First-principles data

Formula	Case	Functional	Remark	Result
amorphous TiO$_2$ with 4.1×10¹⁴ OH/cm²	reaction OH* + EtOH → OEt* + H2O (EtOH = ethanol), 1.46 nm² cell, gas at 10 Pa	transition-state theory on ωB97M-V//r2SCAN+rVV10	r2SCAN+rVV10 missed its lab check on sticking probabilities; a lower path may exist; one patch of a glass that a learned potential made; the saddle may be that of another motion	Arrhenius activation energy E$_a$ with the adsorbed state as initial state, T = 250 °C 0.72 eV; common logarithm of the forward reaction rate coefficient (per second, from the adsorbed state) at 250 °C 7.1; log10 of the backward rate constant (s⁻¹) at 250 °C 12.6; log10 of the reactive sticking coefficient at 250 °C -2.6
amorphous HfO$_2$ with no terminating surface groups	reaction HfCl4 → HfCl3* + Cl*, 1.19 nm² cell, gas at 10 Pa	transition-state theory on rev-vdW-DF2//r2SCAN+rVV10	this method missed its lab check on sticking probabilities; an unconfirmed saddle; one patch of a glass that a learned potential made; other bonds change too; the adsorbed molecule has a nearly broken bond; with estimated vibrations	Arrhenius activation energy E$_a$ with the adsorbed state as initial state, T = 250 °C 0.07 eV; common logarithm of the forward reaction rate coefficient (per second, from the adsorbed state) at 250 °C 12.5; log10(forward TOF / s⁻¹) at 250 °C, without the back reaction 4.1
TiN(100) (clean surface)	reaction [C4H9S]* + RuO4 → [C4H9S]ORuO3* at a full inhibitor layer of butanethiol (bound by BuSH → C4H9S* + ½ H2; 5.6 per nm²), 1.78 nm² cell, gas at 10 Pa	transition-state theory on optB88-vdW//r2SCAN+rVV10	not checked against measurements; from a constrained structure, not a true saddle; the reference layer relaxed to a lower form; the top may be a constrained point on the way into the layer; with estimated vibrations	Arrhenius activation energy E$_a$ with the adsorbed state as initial state, T = 250 °C 1.24 eV; common logarithm of the forward reaction rate coefficient (per second, from the adsorbed state) at 250 °C 0.1; log10 of the reactive sticking coefficient at 250 °C -10.4
clean (0001) facet of Ru	reaction Hf(NEtMe)4 → C12H31HfN4* + H* (by C-H scission; Hf(NEtMe)4 = tetrakis(ethylmethylamido)hafnium) at a full inhibitor layer of 3-hexyne (bound by hexyne → C6H9* + ½ H2; 3.2 per nm²), less one molecule per cell,, 1.57 nm² cell, gas at 10 Pa	transition-state theory on rev-vdW-DF2//r2SCAN+rVV10	not checked against measurements; an unconfirmed saddle; with estimated vibrations	Arrhenius activation energy E$_a$ with the adsorbed state as initial state, T = 250 °C 0.80 eV; common logarithm of the forward reaction rate coefficient (per second, from the adsorbed state) at 250 °C 2.0; log10 of the reactive sticking coefficient at 250 °C -13.5
amorphous Al$_2$O$_3$ with 7.2×10¹⁴ OH/cm²	reaction O-[C2H6ClSi]* + MoCl5 → O-MoCl4* + [C2H6ClSi]Cl at a full inhibitor layer of dichlorodimethylsilane (bound by SiMe2Cl2 + H* → SiC2H6Cl* + HCl; 3.6 per nm²), 1.11 nm² cell, gas at 10 Pa	transition-state theory on rev-vdW-DF2//r2SCAN+rVV10	not checked against measurements; from a constrained structure, not a true saddle; one patch of a glass that a learned potential made; the slab has a lower form; with estimated vibrations	Arrhenius activation energy E$_a$ with the adsorbed state as initial state, T = 400 °C 3.36 eV; common logarithm of the forward reaction rate coefficient (per second, from the adsorbed state) at 400 °C -14.8; log10 of the reactive sticking coefficient at 400 °C -28.9
bare W(110)	reaction Mo(CO)6 → Mo(CO)5* + CO* at a full inhibitor layer of (dimethylamino)trimethylsilane (bound by SiMe3(NMe2) → SiC5H14N* + ½ H2; 2.0 per nm²), 1.48 nm² cell, gas at 10 Pa	transition-state theory on rev-vdW-DF2//r2SCAN+rVV10	not checked against measurements; from a constrained structure, not a true saddle; the inhibitors move aside, over an unknown barrier; the rate leaves out the wait in a deeper state, so may be far too fast; the top may be a constrained point on the way into the layer; with estimated vibrations	Arrhenius activation energy E$_a$ with the adsorbed state as initial state, T = 250 °C 0.13 eV; common logarithm of the forward reaction rate coefficient (per second, from the adsorbed state) at 250 °C 9.2; log10 of the backward rate constant (s⁻¹) at 250 °C -21.4; log10 of the reactive sticking coefficient at 250 °C -4.7
bare Mo(110)	reaction [C6H5N]H* + GaMe3 → [C6H5N]GaMe2* + CH4 (GaMe3 = trimethylgallium) at a full inhibitor layer of aniline (bound by aniline → C6H6N* + ½ H2; 2.6 per nm²), 1.54 nm² cell, gas at 10 Pa	transition-state theory on rev-vdW-DF2//r2SCAN+rVV10	not checked against measurements; with estimated vibrations	Arrhenius activation energy E$_a$ with the adsorbed state as initial state, T = 250 °C 1.42 eV; common logarithm of the forward reaction rate coefficient (per second, from the adsorbed state) at 250 °C -2.9; log10 of the backward rate constant (s⁻¹) at 250 °C -2.7; log10 of the reactive sticking coefficient at 250 °C -14.3
clean (111) facet of Ir	reaction aniline → NHPh* + H* (by N-H scission), 1.02 nm² cell, gas at 10 Pa	transition-state theory on optB88-vdW//r2SCAN+rVV10	r2SCAN+rVV10 missed its lab check on sticking probabilities	Arrhenius activation energy E$_a$ with the adsorbed state as initial state, T = 250 °C 0.81 eV; common logarithm of the forward reaction rate coefficient (per second, from the adsorbed state) at 250 °C 5.4; log10 of the backward rate constant (s⁻¹) at 250 °C 9.0; log10 of the reactive sticking coefficient at 250 °C 0.0
β-Si3N4(0001) with 6.0 OH and 6.0 NH per nm²	reaction Mo(CO)6 → Mo(CO)5* + CO, 1.50 nm² cell, gas at 10 Pa	transition-state theory on rev-vdW-DF2//r2SCAN+rVV10	this method missed its lab check on sticking probabilities; the slab has a lower form	Arrhenius activation energy E$_a$ with the adsorbed state as initial state, T = 250 °C 1.49 eV; common logarithm of the forward reaction rate coefficient (per second, from the adsorbed state) at 250 °C -1.1; log10 of the backward rate constant (s⁻¹) at 250 °C 8.8; log10 of the reactive sticking coefficient at 250 °C -14.6
amorphous SiO$_2$ with 4.1×10¹⁴ OH/cm²	reaction [C2H3O2]* + Ru(dmbd)(CO)3 → [C2H3O2]Ru(dmbd)(CO)2* + CO (Ru(dmbd)(CO)3 = tricarbonyl(2,3-dimethylbutadiene)ruthenium) at a full inhibitor layer of acetic acid (bound by AcOH + OH* → C2H3O2* + H2O; 3.4 per nm²), 1.45 nm² cell, gas at 10 Pa	transition-state theory on r2SCAN+rVV10	not checked against measurements; an unconfirmed saddle; one patch of a glass that a learned potential made; the slab has a lower form; with estimated vibrations	Arrhenius activation energy E$_a$ with the adsorbed state as initial state, T = 250 °C 1.69 eV; log10 of the attempt frequency for reaction from the adsorbed state in s⁻¹ at 250 °C 14.2; common logarithm of the forward reaction rate coefficient (per second, from the adsorbed state) at 250 °C -2.2; log10 of the backward rate constant (s⁻¹) at 250 °C 9.1; log10 of the reactive sticking coefficient at 250 °C -14.2
clean (111) facet of Cu	reaction [C4H4N]* + HfCl4 → Cl* + [C4H4N]HfCl3* at a full inhibitor layer of pyrrole (bound by pyrrole → C4H4N* + ½ H2; 4.0 per nm²), 1.48 nm² cell, gas at 10 Pa	transition-state theory on rev-vdW-DF2//r2SCAN+rVV10	not checked against measurements; an unconfirmed saddle; with estimated vibrations	Arrhenius activation energy E$_a$ with the adsorbed state as initial state, T = 250 °C 0.29 eV; common logarithm of the forward reaction rate coefficient (per second, from the adsorbed state) at 250 °C 10.3; log10 of the backward rate constant (s⁻¹) at 250 °C 1.3; log10 of the reactive sticking coefficient at 250 °C -0.2
native copper oxide modeled as Cu$_2$O(100) with 5.6 bridging OH nm⁻²	reaction [C2H5O]* + MoCl5 → Cl* + [C2H5O]MoCl4 at a full inhibitor layer of ethanol (bound by EtOH + OH* → C2H5O* + H2O; 5.6 per nm²), less one molecule per cell,, 1.43 nm² cell, gas at 10 Pa	transition-state theory on r2SCAN+rVV10	not checked against measurements; from a constrained structure, not a true saddle; with estimated vibrations	Arrhenius activation energy E$_a$ with the adsorbed state as initial state, T = 400 °C 0.64 eV; log10 of the attempt frequency for reaction from the adsorbed state in s⁻¹ at 400 °C 13.5; common logarithm of the forward reaction rate coefficient (per second, from the adsorbed state) at 400 °C 8.7; log10 of the reactive sticking coefficient at 400 °C 0.0
bare Pt(111)	reaction HfCp2Me2 → C12H15Hf* + H* (by C-H scission; HfCp2Me2 = bis(cyclopentadienyl)dimethylhafnium), 1.07 nm² cell, gas at 10 Pa	transition-state theory on rev-vdW-DF2//r2SCAN+rVV10	this method missed its lab check on sticking probabilities; a lower, reacted state exists; its electronic state is in doubt; with estimated vibrations	Arrhenius activation energy E$_a$ with the adsorbed state as initial state, T = 250 °C 0.14 eV; common logarithm of the forward reaction rate coefficient (per second, from the adsorbed state) at 250 °C 11.4; log10 of the backward rate constant (s⁻¹) at 250 °C 5.1; log10 of the reactive sticking coefficient at 250 °C 0.0
bare Co(0001)	reaction Ta(NMe2)5 → C10H29N5Ta* + H* (by C-H scission; Ta(NMe2)5 = pentakis(dimethylamido)tantalum), 0.84 nm² cell, gas at 10 Pa	transition-state theory on optB88-vdW//r2SCAN+rVV10	r2SCAN+rVV10 missed its lab check on sticking probabilities; crowded by its periodic images	Arrhenius activation energy E$_a$ with the adsorbed state as initial state, T = 250 °C 0.39 eV; common logarithm of the forward reaction rate coefficient (per second, from the adsorbed state) at 250 °C 8.8; log10 of the backward rate constant (s⁻¹) at 250 °C 8.5; log10 of the reactive sticking coefficient at 250 °C 0.0
hydroxylated ($\bar{1}$11) surface of monoclinic ZrO$_2$, with 4.5 bridging OH groups per nm²	reaction O-H* + Ru(tmm)(CO)3 → O-Ru(CO)3(tmm·H)* (Ru(tmm)(CO)3 = tricarbonyl(trimethylenemethane)ruthenium) at a full inhibitor layer of acetylacetone (enol) (bound by Hacac + OH* → C5H7O2* + H2O; 3.0 per nm²), less one molecule per cell,, 1.33 nm² cell, gas at 10 Pa	transition-state theory on rev-vdW-DF2//r2SCAN+rVV10	not checked against measurements; the reference layer relaxed to a lower form; with estimated vibrations	Arrhenius activation energy E$_a$ with the adsorbed state as initial state, T = 250 °C 1.62 eV; common logarithm of the forward reaction rate coefficient (per second, from the adsorbed state) at 250 °C -2.4; log10 of the backward rate constant (s⁻¹) at 250 °C 6.3; log10(forward TOF / s⁻¹) at 250 °C, without the back reaction -12.1
OH-covered wurtzite CoO(0001) (5.7 bridging OH/nm²) as a model for the native oxide on Co	reaction MoCl5 → MoCl4* + Cl* at a full inhibitor layer of acetylacetone (enol) (bound by Hacac + OH* → C5H7O2* + H2O; 2.8 per nm²), 1.40 nm² cell, gas at 10 Pa	transition-state theory on optB88-vdW//r2SCAN+rVV10	not checked against measurements; a higher saddle may lie on the way; from a constrained structure, not a true saddle; its electronic state is in doubt; this method nearly closes the oxide's gap; with estimated vibrations	Arrhenius activation energy E$_a$ with the adsorbed state as initial state, T = 400 °C 1.09 eV; common logarithm of the forward reaction rate coefficient (per second, from the adsorbed state) at 400 °C 5.1; log10(forward TOF / s⁻¹) at 400 °C, without the back reaction 4.0
Si$_{0.5}$Ge$_{0.5}$(100)(2×1) at 1 ML H coverage (one H on each dimer atom)	reaction Ge-H* + SiH4 → Ge-SiH3* + H2, 1.22 nm² cell, gas at 10 Pa	transition-state theory on ωB97M-V//r2SCAN+rVV10	r2SCAN+rVV10 missed its lab check on sticking probabilities; one random arrangement of the alloy	Arrhenius activation energy E$_a$ with the adsorbed state as initial state, T = 250 °C 2.34 eV; common logarithm of the forward reaction rate coefficient (per second, from the adsorbed state) at 250 °C -10.6; log10 of the backward rate constant (s⁻¹) at 250 °C -13.1; log10 of the reactive sticking coefficient at 250 °C -22.7
bare C54 TiSi$_2$(001) surface	reaction C3H9Si* + H2O → C3H10Si + OH* at a full inhibitor layer of (dimethylamino)trimethylsilane (bound by SiMe3(NMe2) → SiC3H9* + C2H6N*; 1.3 per nm²), 1.57 nm² cell, gas at 10 Pa	transition-state theory on r2SCAN+rVV10	this method missed its lab check on layers' densities and losses; the slab has a lower form; with estimated vibrations	Arrhenius activation energy E$_a$ with the adsorbed state as initial state, T = 250 °C 0.45 eV; log10 of the attempt frequency for reaction from the adsorbed state in s⁻¹ at 250 °C 12.3; common logarithm of the forward reaction rate coefficient (per second, from the adsorbed state) at 250 °C 7.9; log10 of the backward rate constant (s⁻¹) at 250 °C 2.7; log10 of the reactive sticking coefficient at 250 °C -2.0
Mo native oxide, modeled as a-MoO$_3$ with 4.1 OH/nm²	reaction OH* + aniline → NHPh* + H2O, 1.46 nm² cell, gas at 10 Pa	transition-state theory on r2SCAN+rVV10	this method missed its lab check on sticking probabilities; an electron probably moves on adsorption; an upper limit; one patch of a glass that a learned potential made; the adsorbed molecule is an ion; with estimated vibrations	Arrhenius activation energy E$_a$ with the adsorbed state as initial state, T = 250 °C 1.41 eV; log10 of the attempt frequency for reaction from the adsorbed state in s⁻¹ at 250 °C 11.8; common logarithm of the forward reaction rate coefficient (per second, from the adsorbed state) at 250 °C -1.7
amorphous Ta2O5 with 4.7 OH per nm²	reaction OH* + EtOH → OEt* + H2O (EtOH = ethanol), 1.27 nm² cell, gas at 10 Pa	transition-state theory on rev-vdW-DF2//r2SCAN+rVV10	this method missed its lab check on sticking probabilities; one patch of a glass that a learned potential made; the slab has a lower form	Arrhenius activation energy E$_a$ with the adsorbed state as initial state, T = 250 °C 0.56 eV; common logarithm of the forward reaction rate coefficient (per second, from the adsorbed state) at 250 °C 7.2; log10 of the backward rate constant (s⁻¹) at 250 °C 9.0; log10 of the reactive sticking coefficient at 250 °C -1.0